First-principles data

Cu2CoAg [Pmmm] by PBE -> mean atomic volume 13.3 Å^3/atom
VZrN2 [#164] by PBEsol -> mean atomic volume 10.3 Å^3/atom
Ca2AsCl [#156], +3% biaxial strain in the (0001) plane, other dimensions held by HSE06@PBE -> computed band gap 2.41 eV
Al4NiAg3 [#146], on the lattice of Pt3NiAl4 by PBE -> density of states within about 0.2 eV of the Fermi energy 0.244 states/eV per atom